{"formula": "xenotime YPO4", "sg": "I41/amd", "case": "neutral O vacancy, O-rich", "xc": "DFT (r2SCAN)", "defect formation enthalpy ΔHf [eV]": 5.30}
{"formula": "Bi2O(SO4)2", "sg": "P-1", "case": "neutral Bi vacancy, site 2i at 0.32 0.7 0.63, Bi-rich", "xc": "DFT (r2SCAN)", "formation energy without structural relaxation [eV]": 9.40, "ΔM_net [μB]": 1}
{"formula": "hexagonal AsBaLi", "sg": "#187", "case": "selenium-on-arsenic substitution (Se_As)", "xc": "hybrid DFT (HSE06)", "(+/0) thermodynamic transition level above the valence band edge [eV]": 1.22, "(+/0) thermodynamic transition level below the conduction band edge [eV]": 0.00}
{"formula": "triclinic ordered Ga1.75Al0.25O3", "sg": "#2", "case": "fluorine-on-oxygen substitution (F_O), site 2i at 0.45 0.22 0.44, in the growth that favours it most", "xc": "r2SCAN with HSE06 band edges", "defect formation energy at mid-gap [eV]": -0.51}
{"formula": "orthorhombic Mg2N3V", "sg": "#36", "case": "interstitial vanadium", "xc": "r2SCAN with HSE06 band edges", "remark": "further charges may be stable", "unpaired electron count at charge +4": 1, "unpaired electron count at charge +3": 2, "unpaired electron count at charge +1": 0.00}
{"formula": "monoclinic MnO5Se2 (110)", "sg": "#15", "case": "outermost layer Se, subsurface O, from the bulk band edges", "xc": "r2SCAN+U", "CBM depth below vacuum [eV]": 2.55}
{"formula": "hexagonal zinc oxide (10-10)", "sg": "#186", "case": "outermost layer Zn3O3, subsurface Zn3O3, from the bulk band edges", "xc": "DFT (r2SCAN)", "CBM depth below vacuum [eV]": 4.99, "experimental value": "ZnO (wurtzite, P63mc): electron affinity 4.35 eV"}
{"formula": "rock-salt scandium nitride", "sg": "#225", "case": "lithium interstitial defect (Li_i)", "xc": "r2SCAN with HSE06 band edges", "(+/0) thermodynamic transition level above the valence band edge [eV]": 0.92, "(+/0) thermodynamic transition level below the conduction band edge [eV]": 0.00}